First-principles data

[r2SCAN meta-GGA] ordered Hf0.25Zr0.75N (P-6m2): electronic DOS in a window of about ±0.4 eV centered on the Fermi energy = 0.255 states/eV per atom
[evGW0@r2SCAN] ordered InP0.2As0.8 (010) (Imm2), film 10.7 angstroms in thickness: calculated min. direct gap = 1.711 eV
[PET-OMat-S (machine-learned potential)] ordered Hf0.25Zr0.5Ti0.25N (110) (P4mm), film 9.0 angstroms in thickness: surface formation energy = 1.09 J/m^2
[DFT-LDA] Li3Al2GaO6 (C2/m) (remark: doubtful: it includes the strain energy of another functional's geometry): ΔH_mix relative to LiAlO2 (R-3m) and LiGaO2 (R-3m) = 8.111 meV per atom
[r2SCAN meta-GGA] TaMn4Al3 (P4/mmm): electronic DOS in a window of about ±0.4 eV centered on the Fermi energy = 0.599 states/eV per atom, spin polarization near the Fermi level = -47.02 %, largest local magnetic moment (spin contribution) = 3.183 μB
[r2SCAN meta-GGA] RuNi (11-20) (P3m1), film 5.3 angstroms in thickness: mean NN distance = 2.442 angstrom, extent of the slab's atomic coordinates along the surface normal = 3.927 angstrom, minimum interatomic distance = 2.378 angstrom
[HSE06 hybrid DFT] MgLaIr2Ge2 (P-3m1): electronic DOS in a window of about ±0.4 eV centered on the Fermi energy = 0.365 states/eV per atom
[r2SCAN meta-GGA] LuNiAl2 (110) (Cmcm), film 11.1 angstroms in thickness: electronic DOS in a window of about ±0.2 eV centered on the Fermi energy = 0.537 states/eV per atom
[DFT (PBEsol)] In2AlSb3 (Cmc2_1): electronic DOS in a window of about ±0.4 eV centered on the Fermi energy = 0.355 states/eV per atom
[HSE06 hybrid DFT] WMoRhAl5 (P4/mmm), Si substituting for Al (next to 6 Al, 2 Mo, 2 Rh and 2 W), 1 in 20 (remark: doubtful: the cell isn't fully relaxed): electronic DOS in a window of about ±0.4 eV centered on the Fermi energy = 0.333 states/eV per atom
[HSE06 hybrid DFT] D03 Ta3W (Fm-3m): electronic DOS in a window of about ±0.2 eV centered on the Fermi energy = 0.851 states/eV per atom, average Fermi velocity = 7.324 10⁵ m/s
[r2SCAN+D3(BJ)-ATM] Be2La2O5 (C2/c), neutral O vacancy (site 3 of 4), 36-atom cell: calculated largest spacing between adjacent energy levels near the Fermi level = 2.467 eV, calculated E_LUMO − E_HOMO = 1.824 eV